Calculated properties

formula; space group; system; method; mean biaxial stress (tension positive) [GPa]
monoclinic BaCa5O6; No. 12; +3% biaxial strain in (001), no Poisson relaxation; r2SCAN meta-GGA; 6.665
tetragonal CaPdBN; No. 129; +3% biaxial strain in (110), no Poisson relaxation; DFT (PBEsol); 8.686
orthorhombic Nb3SnC; No. 63; +1% biaxial strain parallel to (100); r2SCAN meta-GGA; 1.968
tetragonal TaNb6; No. 139; +2.4% biaxial strain parallel to (001); HSE06 hybrid DFT; 4.681